Calculated properties

Compound, Symmetry, Case, Method, Remark, Enthalpy of formation [eV/atom]
palladium zirconium molybdenum selenide (PdZrMoSe6), Cm, "two-dimensional (2D) nanosheet, 1L", MACE-MPA-0 (machine-learned potential), doubtful: it includes the strain energy of another functional's geometry, -0.65
InPbClI2, Cmcm, -, PBEsol, doubtful: it includes the strain energy of another functional's geometry, -0.82
Cd2Zn2Se3Te, Pm, -, vdW-DF2, doubtful: it includes the strain energy of another functional's geometry, -0.56
strontium calcium silver oxide (SrCaAg2O4), P-1, -, SevenNet-l3i5 (machine-learned potential), -, -1.51
W4Mn3Cr5Ge2Si2, Fmm2, -, PBEsol, -, -0.08
KCNSe, Pbcm, -, PBEsol, -, -0.29
calcium lead molybdenum oxide (CaPbMo2O8), I-4, -, HSE06, -, -2.20
potassium ruthenium bromide (K2RuBr6), C2/m, -, HSE06, -, -1.16
KTlLiRhF6, F-43m, -, MS-B86bl, -, -2.08
strontium magnesium germanide (SrMgGe), Pnma, -, optPBE-vdW, doubtful: it includes the strain energy of another functional's geometry, -0.59
Sc2Pt5Ge, Pbam, -, optB88-vdW, doubtful: it includes the strain energy of another functional's geometry, -0.96
VP2S6, R3, -, PET-OMat-S+D3(BJ) (machine-learned potential), -, -0.47
perovskite lanthanum yttrium oxide, -, -, PBEsol, -, -3.59
YPt2GaGe, P4/nmm, -, r2SCAN, -, -1.02
niobium tungsten molybdenum sulfide (NbW2MoS8), Pm, -, PET-OMat-S (machine-learned potential), doubtful: it includes the strain energy of another functional's geometry, -0.88
intermetallic TiRuPtAl, P4mm, -, PBEsol, -, -0.88
calcium palladium antimonide (Ca2Pd6Sb3), P-62m, -, OFR2, doubtful: it includes the strain energy of another functional's geometry, -0.63
ScNiSi3, Cmmm, -, BEEF-vdW, doubtful: it includes the strain energy of another functional's geometry, -0.57
MgSc2Sn2, P4/mbm, -, LDA, doubtful: it includes the strain energy of another functional's geometry, -0.54
barium nickel oxide (Ba6Ni5O15), R32, -, HSE06, doubtful: it includes the strain energy of another functional's geometry, -1.89
Y4SnC2Bi, P-6m2, -, r2SCAN, -, -0.75
Zr4C2NO, Cmmm, -, LDA, doubtful: it includes the strain energy of another functional's geometry, -1.81
Ag2SnGeSi2P6, P1, -, optPBE-vdW, -, -0.03
InGeTe3, R-3, -, r2SCAN+D3(BJ), -, -0.27
intermetallic PdAgZnIn, F-43m, -, HSE06, doubtful: it includes the strain energy of another functional's geometry, -0.36
tantalum nickel telluride (TaNi2Te3), P21/m, -, LDA, doubtful: it includes the strain energy of another functional's geometry, -0.24
WHfTeS3, Cm, -, r2SCAN+rVV10, -, -0.96
HfZrAsP, P-3m1, -, HSE06, doubtful: it includes the strain energy of another functional's geometry, -1.44
LaZn2GaGe, Imm2, -, PET-MAD-S 1.6 (machine-learned potential), -, -0.55
Na2Ge2BiSbTe6, Cm, -, PBEsol, -, -0.34
cesium potassium osmium oxide (Cs2K2OsO4), C2/m, -, r2SCAN, -, -1.42
vanadium digermanide (VGe2), P6222, -, PET-OMat-S (machine-learned potential), -, -0.16